First-principles data

formula & space group & functional & result \\
\hline
Fe2RuSi & F-43m & DFT (r2SCAN) & E$_{form}$ -0.32 eV per atom \\
Rb$_3$Ga$_5$Al$_4$ & I-4m2 & DFT (r2SCAN) & ρ 3.90 g/cm3; signed distance to the hull of all other phases (positive above) -10 meV per atom; atomization energy per atom 2.72 eV per atom \\